Simulation summary

compound; method; separation work [J m-2]; shortest nearest-neighbor distance across the interface [Å]; work function difference (Ni3Si minus Al) [eV]
Ni3Si(110) [Pm-3m]/Al(110) [Fm-3m], coincidence cell 2; r2SCAN+rVV10; 4.78; 2.33; 0.267